* LiBS2 (I-42d): DFT-HSE06 (remark: doubtful: it includes the strain energy of another functional's geometry) enthalpy of formation -0.88 eV per atom
* HfNbRh₆ (P4/mmm, No. 123): DFT-PBEsol enthalpy of formation -0.65 eV per atom
* TaV2Ge6 (C222): PET-OMat-S (machine-learned potential) enthalpy of formation -0.17 eV per atom
* Ba₂H₃Br (P-3m1, No. 164): RPA@r2SCAN enthalpy of formation -1.17 eV per atom